Calculations on FrK₃Br₄ [Cmmm] with GGA-PBEsol yield a bulk modulus B0 of 14 GPa.
With rVV10, we obtain for RbTaSI₄ [C2] (fixed RbTaSBr₄ cell) (remark: without LO-TO splitting) a highest optical phonon frequency at Γ of 465 cm⁻¹.